Simulation summary

formula  system  functional  result
second transition state in the aqueous cleavage of the Si-O bond of SiF2-O in the ring SiF2O(SiH2O)4 (a cluster model of SiO2) by water  3 further explicit waters, in pure water, associative path; at this point: H transfer  ωB97M-V/SMD//B3LYP-D4  Si-O WBO (bond to leaving group) 0.68; IAO charge on the central Si atom 1.96 e; intrinsic atomic orbital (IAO) charge of the departing oxygen -1.01 e
intermediate in the aqueous cleavage of the Si-O bond of Si(OH)3-OSi(OH)3 (a cluster model of SiO2) by acid hydrolysis with H3O⁺  no further explicit waters, etchant at 1 mol/L, associative path; at this point: adduct  ωB97M-V/SMD//B3LYP-D4  Si-O WBO (bond to leaving group) 0.37; IAO charge on the central Si atom 1.92 e; intrinsic atomic orbital (IAO) charge of the departing oxygen -0.82 e
first transition state in the aqueous cleavage of the Si-O bond of Si(CH3)3-OSiH3 (a cluster model of a low-k organosilicate) by HF2⁻  3 further explicit waters, etchant at 1 mol/L, associative path; at this point: Si-F forms  ωB97M-V/SMD//B3LYP-D4  Si-O WBO (bond to leaving group) 0.51; IAO charge on the central Si atom 1.52 e; intrinsic atomic orbital (IAO) charge of the departing oxygen -0.97 e; Wiberg index of the developing Si···F bond 0.18
the first transition state in the aqueous cleavage of the Si-O bond of SiF3-OPO(OH)2 (a cluster model of phosphosilicate glass) by HF2⁻  3 further explicit waters, etchant at 1 mol/L, associative path; at this point: Si-O forms and H transfer  ωB97M-V/SMD//B3LYP-D4  Si-O WBO (bond to leaving group) 0.73; IAO charge on the central Si atom 2.09 e; intrinsic atomic orbital (IAO) charge of the departing oxygen -0.99 e; Wiberg index of the developing Si···O bond 0.20
the third transition state in the aqueous cleavage of the Si-O bond of Si(OH)2-O in the ring Si(OH)2O(SiH2O) (a cluster model of strained SiO2) by H3PO4  3 further explicit waters, etchant at 1 mol/L, associative path; at this point: Si-O breaks and 2 H transfers  ωB97M-V/SMD//B3LYP-D4  Si-O WBO (bond to leaving group) 0.48; IAO charge on the central Si atom 1.87 e; intrinsic atomic orbital (IAO) charge of the departing oxygen -1.04 e
third transition state in the aqueous cleavage of the Si-O bond of Si(OSiH3)3-OH (a cluster model of SiO2) by HF with H3O⁺  3 further explicit waters, etchant at 1 mol/L, its parts already together, associative path; at this point: Si-O breaks  ωB97M-V/SMD//B3LYP-D4  Si-O WBO (bond to leaving group) 0.20; IAO charge on the central Si atom 1.95 e; intrinsic atomic orbital (IAO) charge of the departing oxygen -0.72 e
the first transition state in the aqueous cleavage of the Si-O bond of Si(CH(CH3)2)(OH)2-OSiH3 (a cluster model of a low-k film or a silane's monolayer) by water  3 further explicit waters, in pure water, associative path; at this point: Si-O forms and 2 H transfers  ωB97M-V/SMD//B3LYP-D4  Si-O WBO (bond to leaving group) 0.55; IAO charge on the central Si atom 1.74 e; intrinsic atomic orbital (IAO) charge of the departing oxygen -1.04 e; Wiberg index of the developing Si···O bond 0.48
the second intermediate in the aqueous cleavage of the Si-O bond of SiF3-OB(OH)3⁻ (a cluster model of borosilicate glass) by H3PO4  3 further explicit waters, etchant at 1 mol/L, associative path; at this point: adduct  ωB97M-V/SMD//B3LYP-D4  Si-O WBO (bond to leaving group) 0.47; IAO charge on the central Si atom 2.03 e; intrinsic atomic orbital (IAO) charge of the departing oxygen -0.74 e
aqueous Si(CH(CH3)2)(OH)2-OSiH3  before any attack on the bond shown by the dash  ωB97M-V/SMD//B3LYP-D4  Si-O WBO (bond to leaving group) 0.71; IAO charge on the central Si atom 1.84 e; intrinsic atomic orbital (IAO) charge of the departing oxygen -1.02 e; energy of the highest occupied molecular orbital -10.158 eV; LUMO eigenvalue (state may have diffuse character) 0.814 eV
second intermediate in the aqueous cleavage of the Si-O bond of Si(OH)3-OH by HF with acetic acid  3 further explicit waters, etchant at 1 mol/L, its parts already together, associative path; at this point: adduct  ωB97M-V/SMD//B3LYP-D4  Si-O WBO (bond to leaving group) 0.70; IAO charge on the central Si atom 1.94 e; intrinsic atomic orbital (IAO) charge of the departing oxygen -0.88 e; Si-F WBO (newly formed bond) 0.51
the intermediate in the aqueous cleavage of the Si-O bond of Si(OH)3-OGe(OH)3 (a cluster model of SiGe's oxide) by F⁻  3 further explicit waters, etchant at 1 mol/L, associative path; at this point: adduct  ωB97M-V/SMD//B3LYP-D4  Si-O WBO (bond to leaving group) 0.52; IAO charge on the central Si atom 1.90 e; intrinsic atomic orbital (IAO) charge of the departing oxygen -0.97 e; Si-F WBO (newly formed bond) 0.48
second transition state of Si-O bond rupture in the wet etching of SiO2 by aqueous OH⁻ (cluster model Si(OSiH3)2(OH)-OSiH3)  3 further explicit waters, etchant at 1 mol/L, associative path; at this point: Si-O breaks  ωB97M-V/SMD//B3LYP-D4  Si-O WBO (bond to leaving group) 0.22; IAO charge on the central Si atom 1.88 e; intrinsic atomic orbital (IAO) charge of the departing oxygen -1.02 e
the second intermediate in the aqueous cleavage of the Si-O bond of SiF3-OSiH3 (a cluster model of SiO2) by NH3  3 further explicit waters, etchant at 1 mol/L, associative path; at this point: adduct  ωB97M-V/SMD//B3LYP-D4  Si-O WBO (bond to leaving group) 0.59; IAO charge on the central Si atom 1.94 e; intrinsic atomic orbital (IAO) charge of the departing oxygen -1.00 e; Si-N WBO (newly formed bond) 0.45
intermediate in the aqueous cleavage of the Si-O bond of Si(C2H5)(OH)2-OSiH3 (a cluster model of a low-k film or a silane's monolayer) by water (helped by H3PO4)  3 further explicit waters, etchant at 1 mol/L, associative path; at this point: adduct  ωB97M-V/SMD//B3LYP-D4  Si-O WBO (bond to leaving group) 0.57; IAO charge on the central Si atom 1.76 e; intrinsic atomic orbital (IAO) charge of the departing oxygen -1.01 e
second intermediate in the aqueous cleavage of the Si-O bond of Si(CH3)2(OH)-OSiH3 (a cluster model of a low-k organosilicate) by HF  3 further explicit waters, etchant at 1 mol/L, associative path; at this point: adduct  ωB97M-V/SMD//B3LYP-D4  Si-O WBO (bond to leaving group) 0.41; IAO charge on the central Si atom 1.71 e; intrinsic atomic orbital (IAO) charge of the departing oxygen -0.98 e; Si-F WBO (newly formed bond) 0.45
first transition state for Si-O bond cleavage by HF with H3O⁺ in the SiO2 cluster model Si(OSiH3)2Cl-OSiH3 in water  3 further explicit waters, etchant at 1 mol/L, its parts already together, associative path; at this point: Si-F forms and H transfer  ωB97M-V/SMD//B3LYP-D4  Si-O WBO (bond to leaving group) 0.76; IAO charge on the central Si atom 1.76 e; intrinsic atomic orbital (IAO) charge of the departing oxygen -1.00 e; Wiberg index of the developing Si···F bond 0.21